low-density amorphous structure of InGaZnO4 at 5.53 grams per cubic centimetre, O atom (bonded to 1 In and 2 Ga; 2.76 Å from the defect) (the lower in coupling of 2 such) at an O vacancy holding two H (charge +2; as one H on metal and a hydroxyl; the missing O was bonded to 2 In, 1 Ga and 1 Zn; nearest metals Ga at 1.7 Å, Zn at 2.0 Å, In at 2.6 Å, In at 2.9 Å and Ga at 3.1 Å) by r2SCAN (remark: such values missed their lab check; a learned potential made the glass) → nuclear quadrupole coupling constant C_Q of ¹⁷O 5.62 MHz, quadrupole asymmetry parameter η 0.58
amorphous In-Ga-Zn oxide (In:Ga:Zn = 3:2:1), O atom (bonded to 4 In; 3.97 Å from the defect) at interstitial H (charge -1; as H on metal; nearest metals In at 1.9 Å, In at 1.9 Å, Zn at 2.7 Å, In at 3.2 Å and In at 3.3 Å) by LAK on r2SCAN geometries (remark: such values missed their lab check; a learned potential made the glass; usually not the lowest form at this charge) → nuclear quadrupole coupling constant C_Q of ¹⁷O -1.90 MHz
amorphous indium-zinc oxide (1:1 In:Zn), O atom (bonded to 3 In and 1 Zn; 2.59 Å from the defect) at an O vacancy holding two H (charge +2; as one H on metal and a hydroxyl; the missing O was bonded to 2 In and 1 Zn; nearest metals Zn at 1.9 Å, In at 2.0 Å, In at 2.3 Å, In at 3.2 Å and In at 3.4 Å) by LAK on r2SCAN geometries (remark: such values missed their lab check; a learned potential made the glass) → nuclear quadrupole coupling constant C_Q of ¹⁷O -2.23 MHz
amorphous indium-gallium oxide (3:1 In:Ga), O atom (bonded to 2 In and 1 Ga; 2.70 Å from the defect) at an O vacancy (charge +2; the missing O was bonded to 2 In and 1 Ga; nearest metals In at 2.4 Å, In at 2.5 Å, Ga at 3.0 Å, In at 3.2 Å and Ga at 3.4 Å) by r2SCAN (remark: such values missed their lab check; a learned potential made the glass) → nuclear quadrupole coupling constant C_Q of ¹⁷O 5.72 MHz, quadrupole asymmetry parameter η 0.27
amorphous InGaZnO_x (In/Ga/Zn molar ratio 5/1/6), O atom (bonded to 1 In and 3 Zn; 3.33 Å from the defect) at an O vacancy holding one H (charge -1; as H on metal; the missing O was bonded to 1 In and 3 Zn; nearest metals Zn at 1.6 Å, Zn at 1.8 Å, In at 2.0 Å, Zn at 2.2 Å and Zn at 3.1 Å) by LAK on r2SCAN geometries (remark: such values missed their lab check; a learned potential made the glass; it may ionize in a larger cell; metals trap two of the electrons, and in HSE06 such forms are almost never as stable as charge +1) → nuclear quadrupole coupling constant C_Q of ¹⁷O -2.70 MHz
amorphous indium-zinc oxide (1:5 In:Zn), O atom (bonded to 1 In and 3 Zn; 3.69 Å from the defect) at interstitial H (charge +1; as a hydroxyl; nearest metals Zn at 2.3 Å, Zn at 2.4 Å, Zn at 2.4 Å, Zn at 2.5 Å and Zn at 2.9 Å) by HSE06 on r2SCAN geometries (remark: such values missed their lab check; a learned potential made the glass; includes a lasting rearrangement of the glass) → nuclear quadrupole coupling constant C_Q of ¹⁷O 2.99 MHz
amorphous InGaZnO_x (In/Ga/Zn molar ratio 1/1/2), O atom (bonded to 2 In and 1 Zn; 2.71 Å from the defect) at interstitial H (charge -1; as H on metal; nearest metals Zn at 1.7 Å, In at 1.9 Å, Zn at 2.7 Å, Ga at 2.9 Å and Zn at 3.4 Å) by LAK on r2SCAN geometries (remark: such values missed their lab check; a learned potential made the glass; usually not the lowest form at this charge; includes a lasting rearrangement of the glass) → nuclear quadrupole coupling constant C_Q of ¹⁷O 4.56 MHz
amorphous InGaZnO_x (In/Ga/Zn molar ratio 3/1/2), O atom (bonded to 4 In; 3.99 Å from the defect) at an O vacancy (charge 0; the missing O was bonded to 2 In and 1 Ga; nearest metals In at 1.5 Å, In at 1.6 Å, Ga at 2.9 Å, Ga at 3.1 Å and In at 3.4 Å) by LAK on r2SCAN geometries (remark: such values missed their lab check; a learned potential made the glass; it may ionize in a larger cell; includes a lasting rearrangement of the glass; the sign means little, as η is near 1) → nuclear quadrupole coupling constant C_Q of ¹⁷O -1.66 MHz